Computed values

interstitial B at the coincidence interface of B20 CoSi(001) with N-terminated TiN(111), 1.15 nm² of interface per solute atom, surface cell ratio 6:15, relative rotation 0°, residual TiN strain 1.5% / -2.4% by RPBE (remark: the same calculation in r2SCAN missed its lab check; an idealized interface, with no sites tried inside the TiN; the host has moments that may be an artifact; the interface was relaxed in a higher electronic state) -> Rice-Wang ΔW_sep per solute, solute retained on the cleaved CoSi surface (< 0 embrittling) 1.62 eV
pristine (010) facet of β-phase Ga2O3, C atom (bonded to H, 2 C and Hf) of intact adsorbed HfCp(NMe2)3, 0.73 nm⁻² coverage by r2SCAN ΔSCF on r2SCAN+rVV10 geometries (remark: not checked against measurements; the surface is metastable, as it has a lower form; partly dissociated, with a bond stretched by over 18%; a bond of the surface opens) -> C 1s CLS (zero at C attached to H, 2 C and Hf in gas-phase Hf(C5H5)(NMe2)3) -0.59 eV, initial-state part of the C 1s shift (relative to C bonded to H, 2 C and Hf in gaseous HfCp(NMe2)3) 0.29 eV, final-state shift ΔEf of the C 1s level relative to C bonded to H, 2 C and Hf in gaseous (C5H5)Hf(NMe2)3 -0.88 eV
bare β-Si3N4(0001), surface N atom (bonded to 2 Si, and to C of the adsorbate; 0.2 Å below the adsorbate-free surface's top heavy atom) beside reacted HCOOH (split into OH (on Si) and CHO (on N and Si)), coverage 0.67 per nm² by r2SCAN+rVV10 (remark: the surface is metastable, as it has a lower form; other products may be lower) -> interatomic distance between bonded N and Si atoms 1.82 Å, d(N–C_ads) 1.32 Å
hydroxylated (101) surface of α-cristobalite SiO2 with 4.9 single silanol groups nm⁻², etch step (*O)2(*S)SiF + HF(g) + NH3(g) → (*O)(*S)SiF2 + *OH + NH3(g) (HF breaking the Si-O back bond, with NH3 as the proton's relay; S in place of one of the site's O neighbours), A = 1.63 nm² per surface cell by HSE06-D3(BJ)//r2SCAN+rVV10 (remark: not checked against measurements; a better way to the gas may need less; the product is barely a minimum) -> energy to desorb the gaseous product 0.51 eV
hydroxylated (001) surface of monoclinic HfO2 with 7.6 bridging OH groups per nm², band of the antisymmetric Hf-O stretch of OH bonded to three Hf (mixed with the antisymmetric Hf-O stretch of OH bonded to two Hf; one mode per cell) at the reacting site after the step O-H* + HfCl4 → O-HfCl3* + HCl, A_cell = 1.1 nm² by r2SCAN+rVV10 (remark: the product may have lower forms) -> mean internuclear distance r of the bonds taking part in the stretch 2.221 Å, Cartesian force constant of the bonded pair projected onto the bond axis 3.9 eV/Å²
sapphire (aluminium oxide), vacancy-Zn pair (VO–ZnAl), charge +2, spin 1/2, about C1 symmetry, nucleus: O with 3 Al at 1.84 to 2.03 Å and 1 Zn at 2.01 Å, 2.55 Å from the atom with the most spin by r2SCAN on HSE06 geometries -> Voronoi spin population of the atom 0.151 electrons
bare Ru(0001), C atom (bonded to 2 H, C and Si) of intact adsorbed (3-aminopropyl)triethoxysilane, coverage 0.63 per nm² by PBEsol ΔSCF on r2SCAN+rVV10 geometries (remark: its lab check passed, but had no case like this) -> C 1s binding energy (referenced to the Fermi level, calibrated to one measured line) 284.51 eV
reaction Al(CH3)3* → Al(CH3)2* + CH3* on Al-terminated θ-CuAl2(001) precovered with 3.8 (Cp) per nm², lateral cell area: 1.83 nm² by harmonic transition-state theory on r2SCAN+rVV10//rev-vdW-DF2 (remark: the same calculation in rev-vdW-DF2 missed its lab check on clean surfaces' barriers; the surface itself rearranges; the barrier may be far too high, as the path may not begin at the reactant's lowest pose; the layer rearranges into a higher form than its reference, and a lower one may exist; the search may have missed a lower arrangement of the layer) -> log10 of the forward rate coefficient in s⁻¹ at 200 °C -5.1, log10 of the forward rate coefficient in s⁻¹ at 300 °C -2.2, log10 of the forward rate coefficient in s⁻¹ at 400 °C -0.2
Mo3Si (trimolybdenum silicide) [#223], Be substitutional on Si (BeSi) by r2SCAN (remark: not checked against measurements) -> Be impurity formation energy, referenced to bulk Be and bulk Si 0.91 eV
OH-terminated a-InGaZnO4, reconstructed, then dosed with HF at 5.2 nm⁻², recoil ejection of ZnF from the surface, outward-normal kick to the whole ZnF group incl. shared ligands, 3 Zn-O, 1 Zn-F and 1 F-Zn bonds to the surface, Zn 3.80 Å below the highest atom, 1.16 nm² cell, 0 K by r2SCAN molecular dynamics (remark: not checked against measurements; a learned potential made the glass) -> estimated residual outward kinetic energy of ZnF2(OH2) after escape, for a recoil energy of 11.58 eV 0.42 eV, estimated residual outward kinetic energy of ZnF2(OH2) after escape, for a recoil energy of 12.22 eV 0.77 eV
bare Al(111) substrate, ordered monolayer of the alcohol C8H18O (R-OH → RO* + ½ H2, R = octyl), grafting density 4.84 molecules/nm², 1 per simulation cell by BEEF-vdW on rev-vdW-DF2 geometries (remark: not checked against measurements) -> work function of the surface without the monolayer 4.32 eV
baddeleyite (zirconium oxide), F-C pair (FO–CO), charge 0, spin 1/2, on the O site with 4 Zr at a mean 2.21 Å and the O site with 3 Zr at a mean 2.09 Å, about C1 symmetry, nucleus: F with 3 Zr at 2.12 to 2.35 Å, part of the defect, 2.64 Å from the atom with the most spin by HSE06 (remark: this charge is never the stable one; in a test radical the isotropic part was over 25% off the all-electron value) -> Fermi contact hyperfine constant for ¹⁹F -10.0 MHz, ¹⁹F dipolar hyperfine coupling T (A∥ = A_iso + 2T) 4.48 MHz